* SrAl12 (space group C2/m), Zn substituting for Al (site 3 of 3), 1 in 24: r2SCAN+SOC N(E) within ~0.4 eV of E_F 0.387 states/eV per atom
* V-Pt compound V4Pt (space group #166), (10-11) face, slab thickness = 7.0 Å: PET-MAD-S 1.6 (machine-learned potential) surface energy per unit area 3.01 J m-2
* AlB2-type ZrB2 (space group P6/mmm), (10-11) surface, 10.8 Å film: optB88-vdW N(E) within ~0.2 eV of E_F 0.277 states/eV per atom
* V3Co (space group Pm-3n), Cu substituting for Co, 1 in 8: DFT-HSE06 energy of substitution 0.84 eV
* Al6N3P2As (space group #6), neutral N-on-P antisite defect (site 1 of 2), vs. pure elements, 24 atoms/cell: r2SCAN+rVV10 defect formation energy -0.86 eV
* Pd-Ag compound PdAg2 (space group #62): HISS N(E) within ~0.4 eV of E_F 0.210 states/eV per atom
* Sc3InN4 (scandium indium nitride) (space group #59), (010) face, slab thickness = 11.3 Å: HSE12 theoretical band-gap energy 2.11 eV
* AlIn4P4As (space group #44), Cd atom occupying an In lattice site (site 3 of 4), sublattice concentration 1/12: DFT (LDA) (remark: doubtful: it includes the strain energy of another functional's geometry) energy of substitution 1.03 eV
* In3GaAs4 (indium gallium arsenide) (space group #115), Zn atom occupying an In lattice site (site 3 of 3), sublattice concentration 1/12: r2SCAN+D3(BJ) (remark: doubtful: it includes the strain energy of another functional's geometry) energy of substitution 0.73 eV
* Hf4ZrC5 (hafnium zirconium carbide) (space group #139), (110) face, slab thickness = 6.9 Å: HSE12s N(E) within ~0.2 eV of E_F 0.085 states/eV per atom
* vanadium(II) bromide (space group #164), neutral interstitial Br, 27-atom cell, V-rich growth conditions: rVV10 (remark: not the ground state) defect formation energy 3.20 eV
* Ru6Al5P (ruthenium aluminum phosphide) (space group #71), (001) face, slab thickness = 12.5 Å: DFT-HSE06 N(E) within ~0.2 eV of E_F 0.491 states/eV per atom
* Fe-Co-Ni compound FeCo8Ni3 (space group #162), (10-10) face, slab thickness = 3.7 Å: DFT-HSE06 maximum spin magnetic moment on a single atom 3.114 Bohr magnetons
* niobium disulfide, P atom occupying a S lattice site in a sheet, sublattice concentration 1/24: DFT-r2SCAN (remark: doubtful) workfunction 5.50 eV
* Ti2Sn3S8Se2 (space group P3m1), neutral Sn-on-Ti antisite (site 2 of 2), 45-atom cell: HSE06+D3(BJ) total spin magnetic moment of the cell 0.000 Bohr magnetons, maximum spin magnetic moment on a single atom 0.000 Bohr magnetons
* Ti3WGeSi7 (space group P2): HISS N(E) within ~0.4 eV of E_F 0.217 states/eV per atom